DD-PBE0 on HSE06 geometries predicts that N on O's site next to N on O's site in hexagonal La2O3 (P-3m1) (charge +1, spin 1/2, on the O site with 6 La at a mean 2.73 Å and the O site with 4 La at a mean 2.39 Å, about Cs symmetry, nucleus: La with 6 O at 2.33 to 2.73 Å and 1 N at 2.91 Å, 2.91 Å from the atom with the most spin, mean of 2 alike) (remark: this charge is never the stable one) has a net spin on the atom (in its Voronoi cell) of 0.005 electrons.